| crystal | space group | case | theory | remark | highest phonon wavenumber at q = 0 (without LO–TO splitting) [1/cm] |
|---|---|---|---|---|---|
| YAlF6 | Fm-3m | -3% biaxial strain in the (001) plane | r²SCAN | without LO-TO splitting | 732 |